With finite-field PBEsol, we obtain for those unreacted Si-H bonds that were held in place (7 per cell) around the step Si-H* + MoO2Cl2 → Si-MoO2Cl* + HCl on Si(110), with one H on each top Si atom (1.3 nm² cell) (remark: not checked against measurements; another conformer than in r2SCAN+rVV10; each bond is taken as a local mode) a summed infrared intensity of their stretches (before the step, field normal to the surface) of 55 km/mol.
Calculations on those unreacted O-H bonds that were held in place (5 per cell) around the step O-Hf(C5H5)(NMe2)2* → O-HfH(C5H5)(NMe2)* + MeN=CH2 (earlier: HfCp(NMe2)3 binds at O-H and loses NMe2 as HNMe2) on hydroxylated (101) face of α-cristobalite SiO2 with 4.9 OH nm⁻² present as single silanols (1.6 nm² surface cell) with finite-field PBEsol (remark: not checked against measurements; the product may have lower forms; each bond is taken as a local mode) yield a summed infrared intensity of their stretches (after the step, field normal to the surface) of 24 km/mol.